Calculated properties

When BN (cubic, F-43m) is measured, the defect level below the conduction band is 0.32 eV (single crystal, for S, donor, activation energy). According to HSE06, substitutional sulfur on the nitrogen site in h-BN (space group P6_3/mmc) has a transition level above valence band (+1/0) of 3.98 eV, a transition level below conduction band (+1/0) of 1.54 eV, a transition level above valence band (0/-1) of 4.40 eV and a transition level below conduction band (0/-1) of 1.12 eV.
At the HSE06 level, a vacancy on the oxygen sublattice paired with substitutional fluorine on the oxygen site in polar orthorhombic HfO2 (space group Pca2_1) shows a transition level above valence band (0/-1) of 5.29 eV, a transition level below conduction band (0/-1) of 0.80 eV, a transition level above valence band (-1/-3) of 5.32 eV and a transition level below conduction band (-1/-3) of 0.76 eV.
At the r2SCAN with HSE06 band edges level, a vacancy on the oxygen sublattice in AgZnPO4 (space group P2_1) (site 2a at 0.23 0.17 0.68) (remark: further charges may be stable) shows a transition level above valence band (+2/0) of 1.49 eV and a transition level below conduction band (+2/0) of 2.41 eV.
At the DD-RSH-CAM level, a vacancy on the fluorine sublattice in ZnAu2F8 (space group P2_1/c) (site 4e at 0.07 0.1 0.19) (remark: further charges may be stable) shows a transition level above valence band (+1/0) of 3.14 eV, a transition level below conduction band (+1/0) of 3.98 eV, a transition level above valence band (0/-1) of 6.63 eV and a transition level below conduction band (0/-1) of 0.49 eV.
At the HSE06 level, substitutional antimony on the germanium site in kesterite Ag2ZnGeSe4 shows a transition level above valence band (+1/0) of 0.99 eV and a transition level below conduction band (+1/0) of 0.26 eV.
According to r2SCAN+rVV10 with HSE06 band edges, Dy on Cd's site in Cd4ZnSe5 (space group R3m) (site 3a at 0 0 0) (remark: 4f levels left out) has a transition level above valence band (+1/0) of 1.55 eV and a transition level below conduction band (+1/0) of 0.02 eV.
According to r2SCAN, Si on Ga's site next to Zn on Ga's site in InGaZnO4 (space group P2/m) (an ordered alloy) has a transition level above valence band (+1/0) of -0.07 eV.
At the r2SCAN with HSE06 band edges level, interstitial O in Bi4Ti3O12 (space group Pc) (remark: further charges may be stable) shows a transition level above valence band (0/-2) of 1.86 eV and a transition level below conduction band (0/-2) of 1.97 eV.
According to HSE06, substitutional promethium on the copper site in BaCuSeF (space group P4/nmm) (remark: 4f levels left out) has a transition level above valence band (-1/-2) of 2.32 eV and a transition level below conduction band (-1/-2) of 0.23 eV.
According to r2SCAN+rVV10 with HSE06 band edges, interstitial Cl in ThCl4 (space group I41/amd) has a transition level above valence band (+1/-1) of 1.09 eV and a transition level below conduction band (+1/-1) of 4.22 eV.
At the r2SCAN+rVV10 with HSE06 band edges level, substitutional aluminum on the zinc site in Sr2ZnBiP (space group P2_1/m) shows a transition level above valence band (+1/0) of 0.53 eV and a transition level below conduction band (+1/0) of 0.30 eV.
According to DD-RSH-CAM, Ge on In's site in RuIn3 (space group P42/mnm) (site 4c at 0 0.5 0) has a transition level above valence band (+1/0) of 0.37 eV and a transition level below conduction band (+1/0) of 0.00 eV.